Ga2 P1 Se1 (P-3m1) by HSE06 => calculated lowest direct bandgap 1.40 eV
PdRe2O8 (P-4) by HSE06 => calculated lowest direct bandgap 3.25 eV
Bi1 Ca1 F12 Na1 O3 Ti3 (Cc) by r2SCANh => calculated lowest direct bandgap 5.03 eV, calculated E_gap with SO coupling 4.83 eV, density 3.82 g/cm^3, energy above the lowest-energy combination of other phases 39 meV per atom
B1 C4 N4 Rb1 (I41/a) by HSE06 => calculated lowest direct bandgap 7.91 eV
Al4 As2 Ge1 Se1 (I-4) by HSE06 => calculated lowest direct bandgap 1.75 eV
Se1 Si2 Te5 Tl4 (P-1) by HSE06 => calculated lowest direct bandgap 1.31 eV
beta-Y2Si2O7 by r²SCAN => calculated lowest direct bandgap 5.45 eV
CsRbAl6Ge2Sb4 (Pmn21) by HSE06 => calculated lowest direct bandgap 1.27 eV, calculated E_gap with SO coupling 1.22 eV, density 4.35 g/cm^3, energy above the lowest-energy combination of other phases 30 meV per atom
Ca1 O2 (C2/c) by HSE06 => calculated lowest direct bandgap 5.81 eV
Hg1 Se1 (Pnma) by HSE06+D3 => calculated lowest direct bandgap 2.02 eV, density 9.00 g/cm^3, energy above the lowest-energy combination of other phases 46 meV per atom [measured: Hg1 Se1 (F-43m): band gap = 0.0 eV (zero-gap material); Hg1 Se1 (tiemannite, F-43m): density = 8.266 g/cm³]
Be1 C1 O3 (P4122) by HSE06 => calculated lowest direct bandgap 8.24 eV
Mo3 Te4 Zn1 (P1) by r2SCANh => calculated lowest direct bandgap 1.17 eV, calculated E_gap with SO coupling 0.92 eV, density 7.39 g/cm^3, energy above the lowest-energy combination of other phases 75 meV per atom
Sb2 Se5 (Ama2) by HSE06 => calculated lowest direct bandgap 1.33 eV
Hf1 O6 Ta3 (R-3) by HSE06 => calculated lowest direct bandgap 2.20 eV
Ca2 F2 O2 (C2/m) by HSE06 => calculated lowest direct bandgap 5.59 eV
Ag1 In1 Mg2 Te4 (I-42m) by HSE06 => calculated lowest direct bandgap 2.06 eV